Calculated properties

According to r2SCAN meta-GGA, Co2PdPtNi5 (P-1) (P-1 order with 0% unlike pairs) has a volume per atom of 11.7 A^3/atom.
According to MS2, Au2 Cu1 Sn3 (R-3c) has a density of electronic states g(E) within roughly 0.4 eV on either side of the Fermi level of 0.350 states/eV per atom.
At the PET-OMAD-S (machine-learned potential) level, ordered Cs2AuAs0.5P0.5 (Amm2) (-2.4% strain applied along the [100] axis) shows an energy difference ΔE with respect to the unstrained lattice of 0.918 meV per atom and a longitudinal stress in uniaxial tension (+) or compression (−) of -0.324 GPa.
According to HSE06 hybrid DFT, Er1 O8 Rb3 V2 (P-3m1) (at the lattice parameters of K3ErV2O8) has a maximum local spin moment of 2.956 Bohr magnetons.